Simulation summary

When La2Ru3Sn5 (space group No. 72) is calculated with r2SCAN, the (ρλ)_max (worst transport axis) is 137 ×10⁻¹⁶ Ω m².
We ran r2SCAN+U on KNi(CO3)2 (space group No. 148) (remark: metallic, and in good metals electrons carry most of the heat) and found that its Pugh ratio (K/G) is 2.01, its longitudinal speed of sound is 5.40 km s⁻¹, its shear wave velocity is 2.95 km s⁻¹, its v_m is 3.29 km s⁻¹, its Θ_D is 426 K and its κ_L,min is 1.2 W/m·K.
We ran r2SCAN on FrTaTeO6 (space group No. 149) and found that its ⟨q_Bader⟩(Fr) is 0.94 e, its ⟨q_Bader⟩(Ta) is 3.01 e, its ⟨q_Bader⟩(Te) is 3.41 e and its ⟨q_Bader⟩(O) is -1.23 e.
We ran r2SCAN on YbSe2 (space group No. 129) and found that its Yb 5d orbital occupancy per atom is 1.9, its Yb 4f orbital occupancy per atom is 13.4, its ytterbium 4f band centre (filled states only, Fermi level at zero) is -1.11 eV, its Se 4p orbital occupancy per atom is 4.4 and its selenium 4p band centre (filled states only, Fermi level at zero) is -2.71 eV.
When ThRe4Si2 (space group No. 58) is calculated with r2SCAN, the reflectivity at 450 nm is 53 %, the reflectivity at 550 nm is 50 %, the reflectivity at 633 nm is 49 % and the reflectivity at 650 nm is 50 %.
We ran r2SCAN on the 57Fe Mössbauer spectrum of RbFeIrAs2 (space group I-4m2) and found that its isomer shift (IS) at the Fe site relative to α-Fe is 0.48 mm/s, its Mössbauer quadrupole splitting of iron is 0.14 mm/s, its main component V_zz of the EFG tensor at Fe is 0.82 ×10²¹ V/m², its (V_xx − V_yy)/V_zz at the Fe site is 0.05 and its spin magnetization integrated over the Fe atomic sphere is 2.64 μ_B.
We ran r2SCAN on MgRh3O6 (space group P2/m) and found that its elastic stiffness C44 is 52.4 GPa, its elastic stiffness C55 is 83.5 GPa, its elastic stiffness C66 is 47.2 GPa, its elastic stiffness C15 is -14.2 GPa, its elastic stiffness C25 is -19.3 GPa and its elastic stiffness C35 is -8.3 GPa.
When BaAcAlSe4 (space group No. 11) is calculated with r2SCAN+rVV10, the Se 4p orbital occupancy per atom is 4.8 and the VBM-referenced center of mass of the occupied Se 4p partial DOS is -2.03 eV.